Ba2Sc2Se5 in P-3m1
functional: DFT (r2SCAN)
theoretical minimum direct band gap: 2.09 eV

Bi2NiO5 in P-1
functional: r2SCAN+U+rVV10
calculated density: 9.11 g/cm3
E_compound − E_competing phases: 47 meV atom⁻¹